Computed values

LC-ωPBE-D3(BJ)/SMD//B3LYP-D4 predicts that the aqueous cleavage of the Si-O bond of SiH2(OH)-OSiH3 (a cluster model of hydrogen silsesquioxane) by acid hydrolysis with H3O⁺ (3 further explicit waters, etchant at 1 mol/L, associative path) (remark: this method missed its lab check; the change with temperature is unreliable; probably too high, as the hydronium must stay beside the bond) has a log10 of the Eyring rate per bond in s⁻¹ (80 °C, 1 mol/L of etchant) of -0.5 and a log10 of the Eyring rate per bond in s⁻¹ (160 °C, 1 mol/L of etchant) of 0.2.
r2SCAN predicts that Sr on Ga's site in wurtzite GaN [P63mc] (remark: the spin is unsure) has a unpaired electrons (charge +1) of 2, a unpaired electrons (charge 0) of 1, a unpaired electrons (charge -1) of 0.0 and a local moment on the Sr atom (charge +1, in its PAW sphere) of 0.14 μB.
RPBE on r2SCAN+rVV10 geometries gives one Cr atom on a free-standing octahedral (1T) PtSe2 monolayer missing one Se atom from the upper face and a nearest Se atom from the lower face (remark: the same calculation in r2SCAN+rVV10 missed its lab check; a lower state that displaces an atom of the sheet isn't counted) a binding energy (at its deepest site, against the free atom, positive if bound) of 2.85 eV and an energy relative to an adatom on the pristine sheet (at its deepest site) of -1.72 eV.
LAK on r2SCAN geometries predicts that an O atom (bonded to 2 In, 1 Ga and 2 Zn; 3.29 Å from the defect) at an O vacancy holding one H (charge -1; as H on metal; the missing O was bonded to 2 Ga and 1 Zn; nearest metals In at 1.8 Å, Zn at 2.1 Å, Ga at 2.7 Å, In at 3.0 Å and Ga at 3.1 Å) in a-In–Ga–Zn–O with cation ratio In:Ga:Zn = 1:1:2 (remark: such values missed their lab check; a learned potential made the glass; it may ionize in a larger cell; metals trap two of the electrons, and in HSE06 such forms are almost never as stable as charge +1) has a quadrupole coupling C_Q of ¹⁷O of -1.36 MHz.
RPBE ΔSCF on r2SCAN+rVV10 geometries predicts that a surface Rh atom (bonded to 9 Rh, and to Cl and Si of the adsorbate; 0.1 Å above the adsorbate-free surface's top heavy atom) beside intact adsorbed SiCl2 on bare Rh(111) (coverage 1.01 per nm²) (remark: its lab check passed, but had no case like this; at best metastable, as a reacted form is lower) has a core-level Rh 3d5/2 binding energy (from the Fermi level, calibrated to one measured line) of 306.92 eV and a core-level Rh 3d5/2 binding-energy shift (relative to the substrate's own line) of -0.30 eV.
transition-state theory with Eckart tunneling on PBE0-D3(BJ)//ωB97X-D3(BJ) predicts that the gas-phase reaction HfI4 + SiF(OSiH3)3 → HfFI3 + SiI(OSiH3)3 (second reactant: a molecular model of a fluoride; surface modeled: silica) (remark: not checked against measurements; another of the model's groups binds in the highest saddle, which may lie too low) has a log10 of the rate constant in cm³ molecule⁻¹ s⁻¹ (100 °C, high-pressure limit) of -24.4, a log10 of the rate constant in cm³ molecule⁻¹ s⁻¹ (200 °C, high-pressure limit) of -22.7, a log10 of the rate constant in cm³ molecule⁻¹ s⁻¹ (300 °C, high-pressure limit) of -21.6 and a log10 of the rate constant in cm³ molecule⁻¹ s⁻¹ (400 °C, high-pressure limit) of -20.8.
RPBE//rev-vdW-DF2 predicts that the reaction PH3* → PH2* + H* on Si-terminated MnP-type RhSi(011) (axes b < a < c) (remark: the barrier may be too low, as DFT didn't follow the whole path) has an activation barrier from the adsorbed reactant of 0.48 eV and an energy of the transition state relative to the gas-phase reactant of -0.07 eV.
r2SCAN predicts that β-Ga2O3 (C2/m) with Sn on 4.17% of the Ga sites (1.6×10²¹ cm⁻³) (periodic array of neutral dopants, site beside 6 O, at the undoped r2SCAN lattice, site symmetry m, no spin-orbit coupling) (remark: not checked against measurements) has a Fermi level above the conduction band edge (undoped host with as many electrons in jellium) of 1.364 eV.
r2SCAN+rVV10 gives one Sb atom on a free-standing octahedral (1T) TiS2 monolayer missing one S atom from the upper face and a nearest S atom from the lower face (where it lands) (remark: this method missed its lab check) a distance from the sheet's mid-plane of 1.73 Å.
PBEsol + non-self-consistent spin-orbit coupling on rescaled r2SCAN geometries gives a free-standing 4.05 nm thick (111) film of Au [Fm-3m] (17 atomic layers, 300 K, current along [10-1]) (remark: not checked against measurements) a ballistic conductance per width of 47.0 G₀/nm, a ballistic conductance per cross-sectional area of 0.908 ×10¹⁵ S/m², a ratio to the bulk's ballistic conductance per area of 0.991 and a ratio to the bulk's conductivity (at the same constant relaxation time) of 0.939.
r2SCAN gives Sb on N's site in wurtzite AlN [P63mc] (charge 0, atom: N with 5 Al at 1.93 to 2.40 Å, 4.8 Å from the defect) a Bader charge of N (ground state) of -2.42 e and a change in the Bader charge of N (from the perfect crystal) of -0.02 e.
B2GP-PLYP-D3(BJ)//ωB97X-D3(BJ) gives the ionizing electron–Ni(CO)2(PH3) collision in the gas phase that yields the Ni(CO)(PH3) cation, a neutral CO fragment and 2 free electrons (remark: not checked against measurements; the double hybrid and the other functionals disagree) a thermochemical threshold energy at 0 K of 9.90 eV.
rev-vdW-DF2 predicts that CH3C(CH)CH2(ads) on W(110) has a net Bader charge on the adsorbate of -1.11 e, a work function change on adsorption (one adsorbate per 1.14 nm²) of -0.56 eV and a highest harmonic wavenumber of the adsorbate of 3015 cm-1.
ωB97M-V//ωB97X-D3(BJ) gives gaseous VMe3 (name: trimethylvanadium) a change in the cation's energy on relaxing from the neutral's geometry (the cation is rearranged) of -1.74 eV and a change in the anion's energy on relaxing from the neutral's geometry of -0.29 eV.
PBEsol with a finer k-mesh on r2SCAN+rVV10 geometries predicts that a TiN(001)/P4mm-BaTiO3(001)/TiN(001) capacitor under short-circuit boundary conditions (17 cation planes thick, ending in BaO, rock-salt TiN strained to fit the film, abrupt single-domain model) (remark: the same calculation in HSE06 missed its lab check; the electrode is strained by up to 6.1%; carriers spilled into the film in r2SCAN+rVV10, so barriers and fields reflect a pinned band edge, not the interface) has an electron barrier (interface that the polarization points away from) of -0.49 eV, an electron barrier (interface that the polarization points toward) of 0.07 eV, a hole barrier (interface that the polarization points away from) of 2.32 eV and a hole barrier (interface that the polarization points toward) of 1.76 eV.
rev-vdW-DF2//r2SCAN+rVV10 predicts that the etch reaction ZrF4(s) + 3 CH4(g) → ZrF(CH3)3(g) + 3 HF(g) of bulk crystalline ZrF4 [C2/c] (remark: only r2SCAN+rVV10 has a lab check's verdict) has an overall reaction energy per atom removed of 9.18 eV.
r2SCAN+rVV10 gives wurtzite Ga0.75Sc0.25N doped with 2.08% Y on the cation sites (stress-free, one quasi-random Ga35Sc12YN48 cell) (remark: not checked against measurements) a longitudinal sound speed along c at open circuit of 7.26 km/s.
ωB97M-V//ωB97X-D3(BJ) gives the gas-phase ion-pair formation e⁻ + Ni(MeCp)H → Ni(MeCp)⁺ + H⁻ + e⁻ (remark: not checked against measurements; a ground state's spin is unsure) a thermochemical threshold energy at 0 K of 8.77 eV.
r2SCAN+rVV10 predicts that the reaction Si-N + H2 → Si-H + H-N of one molecule with one Si-N bond in a-SiN:H with 20 at.% H (Si44N62H26 model) (at one 1.78 Å bond picked for a low product, with the attacked Si bonded to 4 N, and the leaving N to 3 Si at angles of 124° and 124° to the bond) (remark: this method missed its lab check on reaction energies; the glass is a bond-switching model) has a free energy of reaction (each gas at 1 bar, 25 °C) of -0.10 eV, a free energy of reaction (each gas at 1 bar, 400 °C) of 0.41 eV and a free energy of reaction (each gas at 1 bar, 900 °C) of 1.09 eV.
ωB97M-V/SMD//B3LYP-D4 predicts that the Si–O cleavage reaction Si(CH3)(OH)2–OSiH3 + HF + H3PO4 in water (cluster model of low-k OSG) (3 further explicit waters, etchant at 1 mol/L, its parts already together, associative path) (remark: this method missed its lab check) has an electronic energy of the product complex relative to the separated reactants of -53.9 kJ/mol.
HSE06 gives LaIr5 [P6/mmm] (r2SCAN structure) a ballistic conductance per area (across the (0001) plane) of 1.10 ×10¹⁵ S/m², a ballistic conductance per area (across the (10-10) plane) of 0.818 ×10¹⁵ S/m², a ballistic conductance per area (across the (11-20) plane) of 0.847 ×10¹⁵ S/m² and a ballistic conductance per area (across the (10-11) plane) of 1.05 ×10¹⁵ S/m².
transition-state theory on r2SCAN+rVV10 gives MoF6 adsorbed on a full inhibitor layer of acetylacetone (enol) (bound by Hacac → C5H7O2* + ½ H2; 3.4 per nm²) on bare TiN(100) (1.78 nm² cell) (remark: not checked against measurements; each molecule is taken to wait as the bound ion; its electronic state is in doubt; the adsorbed precursor is ionized, so this holds only at about one per cell; with estimated vibrations) a Arrhenius activation energy of molecular desorption (400 °C) of 2.06 eV, a log10 of the prefactor of molecular desorption in s⁻¹ (400 °C) of 15.3, a log10 of the rate constant of molecular desorption in s⁻¹ (250 °C) of -4.6, a log10 of the rate constant of molecular desorption in s⁻¹ (400 °C) of -0.1 and a log10 of the rate constant of molecular desorption in s⁻¹ (550 °C) of 2.7.
transition-state theory on ωB97M-V//r2SCAN+rVV10 predicts that the reaction [C6H5S]* + Hf(NMe2)4 → NMe2* + [C6H5S]Hf(NMe2)3 (Hf(NMe2)4 = tetrakis(dimethylamido)hafnium) at a full inhibitor layer of benzenethiol (bound by PhSH + OH* → C6H5S* + H2O; 4.2 per nm²) on OH-terminated amorphous HfO2 (6.7 OH nm⁻²) (1.19 nm² cell, gas at 10 Pa) (remark: not checked against measurements; from a constrained structure, not a true saddle; one patch of a glass that a learned potential made; with estimated vibrations) has a log10 of the rate constant of the reaction from the adsorbed state in s⁻¹ (250 °C) of -13.6.
r2SCAN gives a Ga atom (bonded to 4 O; 3.87 Å from the defect) at interstitial H (charge +1; as a hydroxyl; nearest metals Ga at 2.3 Å, Ga at 2.7 Å, Zn at 2.7 Å, In at 2.8 Å and Zn at 3.0 Å) in melt-quenched amorphous InGaZnO4 (quench rate 270 K/ps) (remark: such values missed their lab check; a learned potential made the glass) a quadrupole coupling C_Q of ⁷¹Ga of -13.6 MHz and a field-gradient asymmetry η of 0.88.
HSE06 on r2SCAN geometries gives an O atom (bonded to 3 In and 1 Zn; 2.66 Å from the defect) at an O vacancy holding two H (charge +2; as one H on metal and a hydroxyl; the missing O was bonded to 3 In; nearest metals In at 2.1 Å, In at 2.1 Å, In at 2.3 Å, In at 3.4 Å and In at 3.6 Å) in amorphous In-Zn oxide (In:Zn = 5:1) (remark: such values missed their lab check; a learned potential made the glass; includes a lasting rearrangement of the glass) a quadrupole coupling C_Q of ¹⁷O of 1.98 MHz.
rev-vdW-DF2 predicts that the band of the Si-O stretch of O bonded to In and Si (one mode per cell) at the reacting site after the step O-H* + InMe3 → O-InMe2* + CH4 on α-cristobalite SiO2(101) with 4.9 single silanols per nm² (1.6 nm² cell) (remark: such values missed their lab check in r2SCAN+rVV10; the product may have lower forms) has a harmonic wavenumber of 976 cm-1.
rev-vdW-DF2 gives Al(N(CH3)3) adsorbed on Pt(111) a net Bader charge on the adsorbate of 2.08 e, a work function change on adsorption (one adsorbate per 1.29 nm²) of -2.13 eV and a highest harmonic wavenumber of the adsorbate of 3040 cm-1.
r2SCAN+rVV10 predicts that Ne/1H-WSe2 (one Ne atom, pristine free-standing monolayer) (at the transition state for passing through) has a distance from the sheet's mid-plane of 0.80 Å, a Bader charge of Ne of -0.15 e, a shortest distance from the guest Ne to the sheet's W of 2.29 Å, a widening of the opening (mean in-plane move of the nearest atoms away from the guest) of 0.24 Å, a largest displacement of an atom of the sheet of 0.35 Å and a deformation energy of the sheet of 2.40 eV.
r2SCAN on r2SCAN+rVV10 geometries predicts that a t-HfO2 (101) slab in vacuum (P42/nmc, 6 cation layers) (indexed on a 3.6 × 3.6 × 5.2 Å cell, bare, doped with 2 La for Hf and 1 O vacancy per 45 Å² cell, dopants in the middle layers) (remark: not checked against measurements; includes the doped film's leaving its phase) has a solution energy (taking up hexagonal La2O3 and giving off monoclinic HfO2) of -0.578 eV per La and a magnitude of the change on doping in the vacuum-level step of 0.48 eV.
r2SCAN+rVV10 predicts that the tetragonal polymorph of ZrO2 (P42/nmc) (stress-free) has a mean Bader charge of Zr of 2.70 e and a mean Bader charge of O of -1.35 e.
BEEF-vdW on rescaled rev-vdW-DF2 geometries gives I in place of one Ir atom in the top plane of the Ir(111) surface (I relaxes off the site) (remark: the same calculation in rev-vdW-DF2 missed its lab check on pure metals; metastable, as the impurity lies lower away from the site) a substitution energy (I taken from gaseous HI minus ½ H2, Ir returned to solid Ir) of -0.28 eV and a segregation energy (from the like site 4.4 Å deep, negative if this site is favored) of -4.67 eV.
PW6B95-D3(BJ)//ωB97X-D3(BJ) gives the gas-phase reaction Si(CH3)3(NHSi(CH3)3) + Si(NH2)4 → Si(CH3)3(NH2) + Si(CH3)3(NHSi(NH2)3) (second reactant: a molecular model of an amino group; surface modeled: silicon nitride) (remark: not checked against measurements; part of the path wasn't followed, so the barrier may be higher) a transition-state enthalpy at 298 K (relative to the separated reactants, singlet path) of 110.0 kJ/mol.